DFT results

Task: estimate the TASK on r²SCAN geometries result for R3m-structured InGaZnO₄ with 7.7×10²⁰ Al atoms per cubic centimeter in place of 6.25% of its Ga atoms (layered Ga/Zn ordering, periodically repeated neutral impurities, r2SCAN lattice of the pure host crystal, spin-orbit coupling not included) (remark: not checked against measurements).
Answer: band velocity relative to the undoped band's (corrected for the array's band folding, conduction band, at the level that one electron per dopant would reach) 0.99, spectral weight kept by the unfolded band (conduction band, at the level that one electron per dopant would reach) 100 %, share of the band on Al (conduction band, at the level that one electron per dopant would reach) 0.3 % and share of the band on the replaced atom before doping (conduction band, at the level that one electron per dopant would reach) 1.1 %

Task: estimate the RPBE//r²SCAN+rVV10 result for aniline adsorbed on clean NiAl(110) (surface cell area 0.92 nm²) (remark: not checked against measurements).
Answer: molecular adsorption energy (negative if bound) -0.01 eV

Task: estimate the r²SCAN+rVV10//rev-vdW-DF2 result for the reaction CH3CC* → CH2CC* + H* on Mo(321) (remark: the same calculation in rev-vdW-DF2 missed its lab check).
Answer: activation barrier from the adsorbed reactant 0.44 eV

Task: estimate the r²SCAN ΔSCF result for an O atom (neighbours Ga at 1.89 Å (which has 5 O), In at 2.02 Å (6 O), In at 2.19 Å (5 O)) in amorphous In-Ga oxide (In:Ga = 1:1) (defect-free, quenched sample 1) (remark: not checked against measurements; a learned potential made the glass).
Answer: core-level O 1s binding-energy shift (relative to its element's mean in the defect-free film) -0.58 eV

Task: estimate the ωB97M-V//ωB97X-D3(BJ) result for the gas-phase dissociation SiH2=NH⁻ → SiH2⁻ + NH (parent molecule: silanimine) (remark: not checked against measurements).
Answer: dissociation energy at 0 K 3.96 eV

Task: estimate the ωB97M-V/C-PCM//B3LYP-D4 result for Si-O cleavage by aqueous HF/H₃PO₄ in a Si(OH)₂F-OSiH₃ cluster representing SiO₂ (microsolvated by 3 additional H2O, c(preassociated etchant) = 1 mol/L, associative path) (remark: this method missed its lab check).
Answer: Gibbs energy barrier at 25 °C (largest rise from the reactants or any minimum reached first) 53.1 kJ/mol and log10 of the Eyring rate per bond in s⁻¹ (25 °C, 1 mol/L of preassociated etchant) 3.5

Q: What does r²SCAN+rVV10 give for layered hexagonal (held flat) AlN with Sc on 8.33% of the cation sites (clamped to the wurtzite phase's (0001) plane at -2% biaxial strain, one quasi-random Al44Sc4N48 cell) (remark: not checked against measurements)?
A: The energy relative to the wurtzite film is 548.7 meV per formula unit.

Task: estimate the r²SCAN on HSE06 geometries result for substitutional selenium on the oxygen site (Se_{O}) in indium gallium zinc oxide in P2/m, no. 10 (Ga and Zn ordered in rows, charge +1, spin 1/2, on the O site with 2 Ga and 2 Zn at a mean 2.03 Å, about Cs symmetry, nucleus: O with 1 Ga at 1.86 Å and 2 Zn at 1.97 to 1.99 Å, 2.83 Å from the atom with the most spin, mean of 2 alike) (remark: this charge is never the stable one).
Answer: quadrupole coupling eQVzz/h of ¹⁷O 4.06 MHz and net spin on the atom (in its Voronoi cell) 0.096 electrons

Q: What does ωB97M-V//ωB97X-D3(BJ) give for fragmentation of a free SbI molecule into Sb⁺ + I⁻ by inelastic electron scattering (remark: not checked against measurements; an atom's spin-orbit lowering may be too small)?
A: The thermochemical threshold energy at 0 K is 7.66 eV.

Task: estimate the RPBE-D3//r²SCAN+rVV10 result for HfCp(NMe2)3 adsorbed on bare MgO(100) (non-dissociative adsorption, θ = 0.71 nm⁻²) (remark: not checked against measurements).
Answer: adsorption energy (negative if bound) -1.34 eV

Task: estimate the RPBE//rev-vdW-DF2 result for *CCHCH₂CH(O)CHC + *O → *CCHCH(O)CH₂CC + *OH on W(110) (remark: not checked against measurements).
Answer: reaction energy (each species adsorbed separately) 0.42 eV

Q: What does PBE0-D3(BJ)/SMD//B3LYP-D4 give for the aqueous cleavage of the Si-N bond of Si(NHSiH3)(OH)2-NHSiH3 (a cluster model of silicon nitride) by water (helped by H3PO4) (3 further explicit waters, etchant at 1 mol/L, associative path) (remark: this method missed its lab check; ωB97M-V's Si-N barriers are far below those from measured etch rates)?
A: The Gibbs energy barrier at 25 °C (largest rise from the reactants or any minimum reached first, even off the path) is 51.5 kJ/mol and the log10 of the Eyring rate per bond in s⁻¹ (25 °C, 1 mol/L of etchant) is 3.8.

Q: What does r²SCAN+rVV10 give for F2 adsorbed on α-cristobalite SiO2(101) with 4.9 Si-CH3 per nm² (coverage 0.61 per nm², reacted: split into CH3F (with CH3 from the surface, unbound) and F (on Si), 1 F-F bond opened) (remark: not checked against measurements; other products may be lower)?
A: The reactive adsorption energy from the gas (negative if exothermic) is -6.41 eV.

Task: estimate the ωB97M-V/C-PCM//B3LYP-D4 result for the aqueous cleavage of the Ti-N bond of Ti(OH)3-NHTi(OH)3 (a cluster model of the oxidised surface of a nitride of Ti) by HF2⁻ with NH4⁺ (3 further explicit waters, etchant at 1 mol/L, its parts already together, a path on which the metal first binds the new group) (remark: this method missed its lab check; includes the metal's uptake of water; the metal may hold too few waters; forms with a further bridge, which can be much lower, were left out).
Answer: Gibbs energy of the reactant complex relative to the separated reactants (25 °C) -3.9 kJ/mol, Gibbs energy of the first transition state relative to the separated reactants (Ti-F forms and H transfer, 25 °C) -4.0 kJ/mol, Gibbs energy of the first intermediate relative to the separated reactants (with the bond whole and a new group other than water on the metal, 25 °C) -76.6 kJ/mol, Gibbs energy of the second transition state relative to the separated reactants (Ti-F forms, 25 °C) -39.4 kJ/mol, Gibbs energy of the second intermediate relative to the separated reactants (with the bond whole and a new group other than water on the metal, 25 °C) -90.2 kJ/mol and Gibbs energy of the third transition state relative to the separated reactants (Ti-N breaks, 25 °C) -66.3 kJ/mol

Task: estimate the r2SCAN result for a Si dangling bond back-bonded to three Si atoms near the SiO₂/Si(001) interface (model 3) (0.8 Å into the Si from interface 2, total charge 0, reaction: Si• + H2 → Si-H + H) (remark: one path at one site in one model; a doubtful saddle; no saddle lies above both ends; the same calculation in HSE06 missed its lab check).
Answer: energy of the transition state relative to the neutral dangling bond alone and H2 in the gas 1.33 eV

Task: estimate the harmonic transition-state theory on optB88-vdW//rev-vdW-DF2 result for Rh(CH₂CHCHCH₂)_ads → Rh_ads + CH₂CHCHCH₂_ads on rhodium (211) (remark: the same calculation in rev-vdW-DF2 missed its lab check on barriers; the saddle is mainly another motion than the bond's breaking).
Answer: log10 of the forward rate constant in s⁻¹ (200 °C) 8.6, log10 of the forward rate constant in s⁻¹ (300 °C) 9.3, log10 of the forward rate constant in s⁻¹ (400 °C) 9.8 and log10 of the backward rate constant in s⁻¹ (300 °C, per site at unit coverages) 8.8

Q: What does r²SCAN-D4//ωB97X-D3(BJ) give for the gas-phase dissociative electron attachment e⁻ + SiCl2(NCMe) → SiCl2⁻ + MeCN (NCMe: acetonitrile) (remark: not checked against measurements)?
A: The thermochemical threshold energy at 0 K is -0.84 eV.

Task: estimate the transition-state theory on rev-vdW-DF2//r²SCAN+rVV10 result for the reaction [C5H5N]H* + HfCl4 → [C5H5N]HfCl3* + HCl at a full inhibitor layer of pyridine (bound by pyridine + H* → C5H6N*; 1.4 per nm²) on amorphous TiO₂ film surface with an areal OH density of 4.1/nm² (at a gas pressure of 10 Pa, in a 1.46 nm² simulation cell) (remark: not checked against measurements; a lower path may exist; an unconfirmed saddle; one patch of a glass that a learned potential made; the reference layer relaxed to a lower form; with estimated vibrations).
Answer: log10 of the rate constant of the reaction from the adsorbed state in s⁻¹ (250 °C) -1.2

Task: estimate the r²SCAN ΔSCF on r²SCAN+rVV10 geometries result for a C atom (bonded to 3 H and Hf) of intact adsorbed Hf(MeCp)2Me(OMe) on (1̄11)-oriented monoclinic HfO₂ after surface hydroxylation (2.3 × 10¹⁴ terminal and 2.3 × 10¹⁴ bridging OH groups/cm²) (θ = 0.76 nm⁻²) (remark: its lab check passed, but had no case like this).
Answer: core-level C 1s binding energy (from the vacuum level of the adsorbate-free surface, calibrated to one measured line) 287.65 eV

Q: What does unimolecular rate theory on PBE0-D3(BJ) give for gaseous Al(MeCp) (at 10 Pa with 100 Pa N₂ as the bath gas) (remark: the same calculation in ωB97M-V missed its lab check on main-group rates)?
A: The log10 of an upper bound on the total one-step unimolecular decomposition rate in s⁻¹ (100 °C) is -35.5, the log10 of an upper bound on the total one-step unimolecular decomposition rate in s⁻¹ (200 °C) is -24.3, the log10 of an upper bound on the total one-step unimolecular decomposition rate in s⁻¹ (300 °C) is -17.0, the log10 of an upper bound on the total one-step unimolecular decomposition rate in s⁻¹ (400 °C) is -11.9 and the temperature at which an upper bound on the total one-step unimolecular decomposition rate reaches 0.01 s⁻¹ is 745 °C.

Q: What does B3LYP-D4/C-PCM give for the third transition state in the aqueous cleavage of the Si-O bond of Si(OH)2F-OSi(OH)3 (a cluster model of SiO2) by water (helped by NH3) (3 further explicit waters, etchant at 1 mol/L, associative path; at this point: Si-O breaks)?
A: The Si-O distance (bond to the leaving group) is 2.287 Å and the magnitude of the imaginary frequency is 150 cm-1.

Q: What does r²SCAN + SOC give for Ir₅Mg₂GeB₂ in P4/mbm, no. 127 (structure optimized with r2SCAN)?
A: The product ρλ of resistivity and mean free path (constant mean free path, along a) is 45.0 ×10⁻¹⁶ Ω m², the product ρλ of resistivity and mean free path (constant mean free path, along c) is 17.4 ×10⁻¹⁶ Ω m² and the product ρλ of resistivity and mean free path (constant mean free path, from the conductivity's mean over directions) is 29.4 ×10⁻¹⁶ Ω m².

Q: What does CCSD(T)//ωB97X-D3(BJ) give for the I⁻ + PH₂⁺ ion-pair channel of gas-phase PH₂I under electron impact (remark: not checked against measurements)?
A: The thermochemical threshold energy at 0 K is 8.91 eV.

Task: estimate the scalar-relativistic r²SCAN result for an isolated pair of neutral Ne atoms (lowest electronic state found, the interaction energy over the bare nuclei's repulsion) (remark: this method missed its lab check on noble gases' repulsion below 80 eV).
Answer: screening function (2.4 Å apart) 4.9e-05 and screening function (2.6 Å apart) 2.88e-06

Q: What does ωB97X-D3(BJ) give for the transition state of the gas-phase ligand metathesis of ScCl₃ with SiH₂I₂ yielding ScCl₂I and SiH₂ClI (S = 0 pathway)?
A: The Si-Cl distance (forming bond) is 2.37 Å and the Si-Cl Mayer bond order (forming bond) is 0.61.

Task: estimate the optB88-vdW//rev-vdW-DF2 result for *CF₂O → *CF₂ + *O over Ir(211) (remark: the same calculation in rev-vdW-DF2 missed its lab check).
Answer: activation barrier from the adsorbed reactant 0.78 eV and energy of the transition state relative to the gas-phase reactant -0.33 eV

Task: estimate the r2SCAN result for Ag solute atom at the Σ3 (111) symmetric tilt grain boundary about [11̄0] in fcc Cu (substituting for Cu in the grain-boundary plane, one solute per 0.66 nm² of GB area) (remark: this method missed its lab check).
Answer: segregation energy from a substitutional site in bulk Cu (negative if bound) 0.00 eV

Q: What does LDA give for (Al, Ta)-codoped t-Hf₀.₅Zr₀.₅O₂ (P42/nmc) with dopants on 12.5% and 12.5% of cation sites, respectively (0 GPa, Hf₁₂Zr₁₂Al₄Ta₄O₆₄ quasirandom supercell, single configuration) (remark: the same calculation in r2SCAN+rVV10 missed its lab check; the tetragonal cell is distorted, and is tetragonal only on average)?
A: The mean static permittivity (at fixed strain) is 26.8, the lowest principal static permittivity (at fixed strain) is 17.5, the middle principal static permittivity (at fixed strain) is 28.3 and the highest principal static permittivity (at fixed strain) is 34.6.

Task: estimate the r2SCAN result for In at the coincidence interface of Mo(110) with Al-terminated α-Al2O3(0001) (substituting for Mo 0.4 Å from the interface plane, towards the Al2O3, one solute atom per 0.77 nm², matched at 11:4 surface cells, rotated by 7.1°, Al2O3 strained by 2.4% and -3.9%) (remark: not checked against measurements; an idealized interface, with no sites tried inside the Al2O3; the cell's two interfaces act on each other across the thin layer).
Answer: segregation energy from a substitutional site in bulk Mo (negative if bound) -0.73 eV

Q: What does ωB97M-V//r²SCAN+rVV10 give for MeNH2 adsorbed on bare α-Al2O3(0001) (non-dissociative adsorption, θ = 0.73 nm⁻²)?
A: The adsorption energy (negative if bound) is -2.02 eV.

Task: estimate the PBE0-D3(BJ)//ωB97X-D3(BJ) result for the gas-phase conversion of MoO₂F₂ to MoO₂(SiH₃)F via silylation by Si₂H₆ with release of SiH₃F (remark: not checked against measurements; a species has a lower, rearranged form).
Answer: reaction enthalpy at 298 K -7.1 kJ/mol

Q: What does scalar-relativistic Hartree-Fock give for a pair of neutral Nb and Ba atoms in vacuum (lowest state found, E(AB) − E(A) − E(B)) (remark: not checked against measurements)?
A: The interaction energy (0.8 Å apart) is 658.7 eV, the interaction energy (0.9 Å apart) is 426.2 eV, the interaction energy (1 Å apart) is 284.3 eV, the interaction energy (1.1 Å apart) is 192.3 eV, the interaction energy (1.2 Å apart) is 131.0 eV and the interaction energy (1.3 Å apart) is 89.44 eV.